First-principles data

ZnCdS2 (space group #26), fluorine-on-sulfur substitution, 2b (0.5, 0.35, 0.85) by r2SCAN with HSE06 band edges => number of singly occupied orbitals in the +1 charge state 0.00, number of singly occupied orbitals in the 0 charge state 1, number of singly occupied orbitals in the -1 charge state 0.00